Crystal	Symmetry	Functional	Mean Bader charge (Cu) [e]	Mean Bader charge (Au) [e]	Mean Bader charge (Zn) [e]
Heusler CuAuZn2	Fm-3m	r2SCAN	0.02	-0.90	0.44